Computed values

| crystal | symmetry | theory | L* | a* (CIELAB colour) | colour coordinate b* | metric chroma C*_ab |
|---|---|---|---|---|---|---|
| ScNiC2 | P4/nmm | r2SCAN meta-GGA | 73 | 2 | 2 | 3 |
| Au8 Bi1 Ca3 | R3m | r2SCAN meta-GGA | 81 | 4 | 3 | 5 |